Calculated properties

| Crystal | Symmetry | System | Theory | Remark | Result |
|---|---|---|---|---|---|
| WMoZr₆N₁₂ | No. 8 | uniaxial strain ε = +1.5% along [010] | r²SCAN | - | atomic volume 12.6 Å³ per atom |
| hafnium molybdate | No. 164 | - | SCAN | - | hole effective mass (harmonic mean over directions) 4.425 m_0 |
| GaCo₂Mn₄Si | No. 115 | - | PET-OMat-S (machine-learned potential) | - | formation energy -0.28 eV per atom |
| calcium hexafluoroplumbate(IV) | No. 148 | - | HSE | doubtful | hole effective mass (harmonic mean over directions) 2.413 m_0 |
| Cu₃Co₄ | No. 139 | - | r²SCAN | doubtful: it includes the strain energy of another functional's geometry | formation energy 0.10 eV per atom |
| PbCo₃ | No. 63 | - | GGA-PBEsol | - | magnetic moment 0.85 μB per atom |
| AlGaP₂ | No. 156 | (0001) in-plane biaxial strain of -1% | GGA-PBEsol | without LO-TO splitting | ω_max(Γ) 445 cm^-1 |
| Al₂Pt₂Ce | No. 129 | - | r²SCAN | doubtful | formation energy -1.17 eV per atom |
| GaMn₃Hf₂ | No. 166 | - | GGA-PBEsol | - | atomic volume 14.2 Å³ per atom |
| InKAs | No. 12 | - | TM | - | atomic volume 30.2 Å³ per atom |
| SnZn₂GeP₄ | No. 5 | C2-type ordering | DFT-LDA | doubtful: it includes the strain energy of another functional's geometry | E − E(I4̄ ordering) 1.916 meV per atom |
| Mg₂Na₂AsP | No. 115 | lattice fixed to that of Na₂Cd₂AsP | r²SCAN | - | hole effective mass (harmonic mean over directions) 0.360 m_0 |
| Al₃ReZr₃Si₂ | No. 189 | - | HSE | - | elastic stiffness constant C33 261.8 GPa; elastic stiffness constant C44 109.7 GPa; ν_VRH 0.219; longitudinal acoustic velocity (polycrystalline average) 6.236 km s⁻¹; shear sound speed (polycrystalline) 3.739 km s⁻¹; Debye temperature from elastic constants 477.1 K |
| AlAgSiTe₄ | No. 82 | uniaxial strain ε = +0.8% along [001] | HSE | - | mean transverse normal strain -0.303 % |
| CuRu₂Ti₃ | No. 139 | I4/mmm-ordered, unlike-pair fraction 56% | r²SCAN | - | atomic volume 14.4 Å³ per atom |
| CuAg₉ | No. 83 | - | GGA-PBEsol | without LO-TO splitting | ω_max(Γ) 182 cm^-1 |
| Ag2HgSiSTe3 | Cm | - | MS-PBEl | - | electron band mass 0.12 m_0 |
| UKF₆ | No. 148 | - | GGA-PBEsol | - | lowest ω_opt(Γ) (< 0 if imaginary) 58.26 cm^-1 |
| Mg2Cd2HgTe5 | Cm | -2% biaxial strain in the (001) plane | r²SCAN | - | electron band mass 0.13 m_0 |
| RhCr | No. 221 | - | SCAN | - | density of states within about 0.2 eV of the Fermi energy 0.965 states/eV per atom; average electron speed at the Fermi level 3.981 10⁵ m/s; degree of spin polarisation around E_F 75.17 %; largest local spin magnetic moment μ_spin 2.755 μB |
| AgRb₂AsF₆ | No. 225 | lattice fixed to that of Rb₂AgRuF₆ | r²SCAN | - | average distance from each atom to its closest neighbor 2.273 Å; avg. NN distance at the As site (6 neighbors) 2.030 Å |
| AlGa₃Pt₄Sr₂ | No. 115 | uniaxial strain ε = +2% along [001] | r²SCAN | - | unit-cell edge length a 4.205 Å; cell parameter along the c axis 11.09 Å; mass density 10.09 g/cm^3; average distance from each atom to its closest neighbor 2.692 Å; shortest Al nearest-neighbour distance 2.555 Å; longest center-to-vertex distance in the Al coordination polyhedron 2.555 Å |
| Hf4CrC2N3 | I4mm | - | GGA-PBEsol | not the ground state | density of states within about 0.2 eV of the Fermi energy 0.383 states/eV per atom; degree of spin polarisation around E_F 32.76 %; largest local spin magnetic moment μ_spin 1.919 μB |
| Pb₂Co | No. 70 | lattice fixed to that of CoIn₂ | r²SCAN | - | density of states within about 0.4 eV of the Fermi energy 0.630 states/eV per atom |